DFT results

Calculations on amorphous Si84B16 oxynitride with 83% N with r2SCAN with HSE06's shift (remark: a learned potential made the glass) yield a computed Tauc gap energy E<sub>T</sub> of 4.565 eV and a refractive index at 633 nm of 1.939.